Calculated properties

Experiment gives Ca6Al7O16 (C12A7 electride, I-43d) a work function of 2.4 eV. The (211) surface of Ca6Al7O16 in I-43d (ending in O over CaO, O and Ca) was studied in r2SCAN, where its work function φ equals 3.18 eV.
Within r2SCAN, the (100) surface of Ti8PdZn3 in P4/mmm (ending in Ti4Zn2 over Ti4PdZn) is found to have a work function φ of 3.41 eV.